First-principles data

When the (101) surface of tetragonal WSi2 in I4/mmm (6.0 Å film) is calculated with MACE-MPA-0 (machine-learned potential), the surface formation energy is 2.18 J m-2.
We ran HSE03 on VNbO4 in #51 and found that its largest on-site spin moment is 1.713 Bohr magnetons.